[RPBE//rev-vdW-DF2] Ru(cyclo[C(C(CH3)2)CHCHC(CH3)CHCH])(tmm) adsorbed on Ru(0001), tmm: trimethylenemethane (remark: the same calculation in rev-vdW-DF2 missed its lab check): reaction energy of formation from solid ruthenium, gaseous CH4 and gaseous H2 = 15.66 eV
[r²SCAN+rVV10//rev-vdW-DF2] incoming H atom adsorbed on Rh(111) with 5.1 H per nm² already on the surface, in-plane cell area 1.57 nm² (remark: the same calculation in rev-vdW-DF2 missed its lab check on clean surfaces; the slab's lower magnetic state isn't used): H2(g)-referenced formation energy = -0.61 eV
[r²SCAN+rVV10//rev-vdW-DF2] SiH3SiH2(ads) on F-precovered Ir(111) with an F areal density of 13.6 × 10^14 cm⁻², in-plane cell area 1.03 nm² (remark: the same calculation in rev-vdW-DF2 missed its lab check on clean surfaces): formation energy with SiH4(g) and H2(g) as reference states = -2.52 eV
[r²SCAN+rVV10//rev-vdW-DF2] CH2C adsorbed on the N-terminated (10-11) surface of ε-TaN (remark: the same calculation in rev-vdW-DF2 missed its lab check): formation energy with CH4(g) and H2(g) as reference states = 1.58 eV
[r2SCAN meta-GGA] O-site N in amorphous Ga-Zn mixed oxide ([Ga]:[Zn] = 2:1), site: O, original coordination: 3 Ga (1.84, 1.86, 1.89 Å), Fermi level: CBM, reference states: ½N2 and ½O2 (remark: a learned potential made the glass; not checked against measurements, and a related check on crystals missed; one site in one model): charged-state formation energy (q = +1) = 5.93 eV, charged-state formation energy (q = -1) = 3.69 eV
[rev-vdW-DF2] adsorbed Mo(CH2CHCHCH2)(CH2CHCCH2) on Mo(110) (remark: this method missed its lab check): reaction energy of formation from solid molybdenum, gaseous CH4 and gaseous H2 = 5.32 eV
[DD-PBE0] an interstitial O2 molecule in amorphous InGaZnO4 of low density (4.75 g/cm³), at a site beside a void where it rests at charge 0 as a triplet O2 molecule, with O bonded to no metal, and O bonded to no metal, Fermi level at the conduction band minimum, against O2 gas (remark: a learned potential made the glass; not checked against measurements, and a related check on crystals missed; without dispersion; one site in one model; includes a lasting rearrangement of the glass): charged-state formation energy (q = -2) = -1.45 eV
[rev-vdW-DF2] CHCHCHCC(ads) on CoSi2(111) with Si termination and a precoverage of 16.1 Si/nm², in-plane cell area 1.12 nm² (remark: this method missed its lab check on clean surfaces): formation energy with CH4(g) and H2(g) as reference states = 7.38 eV, ΔE_ads relative to the clean surface (positive = weaker adsorption) = 0.64 eV
[r2SCAN meta-GGA] substitutional nitrogen impurity (N_O) in amorphous In-Ga-Zn-O of composition In:Ga:Zn = 2:1:1, at an O site with original Zn–O bonds of 1.91 and 1.95 Å and In–O bonds of 2.18 and 2.28 Å, EF at the CBM, referenced to ½N2 and ½O2 (remark: a learned potential made the glass; not checked against measurements, and a related check on crystals missed; one site in one model): charged-state formation energy (q = +1) = 5.62 eV, charged-state formation energy (q = -1) = 4.20 eV
[HISS] V_O defect in the interface region of a-Al2O3 on a-In3GaZn2O8, a-In3GaZn2O8, 6.7 Å from interface 2, 4-In-bonded site, EF at a-In3GaZn2O8 VBM, chemical potential from the O2 molecule (remark: one site in one model; the defect moves or rebonds away from this site; not converged with the cell's size; a lower structure may be missing; not checked against measurements): ΔHf (q = +2) = -4.17 eV
[rev-vdW-DF2] WCl2 adsorbed on W(110) (remark: this method missed its lab check): reaction energy of formation from solid tungsten, gaseous HCl and gaseous H2 = -2.72 eV
[HSE06 hybrid DFT] interstitial F in amorphous In-Ga-Zn-O with an In:Ga:Zn atomic ratio of 4:2:3, fluoride when the charge is -1, F bridging Zn, In and In at 2.03, 2.16 and 2.30 Å respectively, Fermi level at the CB minimum, chemical potential set by ½F2 (remark: a learned potential made the glass; not checked against measurements; one site in one model): charged-state formation energy (q = -1) = -3.73 eV
[rev-vdW-DF2] adsorbed CH2C(CH)O on Cu(111) (remark: this method missed its lab check): E_form (ref. CH4(g), H2O(g), H2(g)) = 4.87 eV
[HISS] interstitial H at the interfaces of Si3N4 on both polar surfaces of GaN, 2.5 Å into the amorphous Si3N4 from interface 2, the N face, (000-1), of GaN against Si3N4, bonded to 1 N at charge +1, bonded to 1 Si at charge -1, Fermi level at the VBM of GaN, against H2 molecules (remark: one site in one model; the H stays a proton, with its electrons on the stack's own atoms; not checked against measurements): ΔHf (q = 0) = 0.26 eV
[HSE06 (relaxed in HSE06)] N on O's site in amorphous In-Ga-Zn oxide (In:Ga:Zn = 1:3:2), at an O site originally bonded to Ga at 1.86 Å, Ga at 1.89 Å, In at 2.19 Å, Fermi level at the conduction band minimum, against ½N2 and ½O2 (remark: a learned potential made the glass; not checked against measurements, and a related check on crystals missed; one site in one model): charged-state formation energy (q = 0) = 5.10 eV, charged-state formation energy (q = -1) = 3.35 eV
[r²SCAN+rVV10//rev-vdW-DF2] CH3CHC adsorbed on the Al/Sc-terminated Al3Sc(111) surface (remark: the same calculation in rev-vdW-DF2 missed its lab check): formation energy with CH4(g) and H2(g) as reference states = 3.01 eV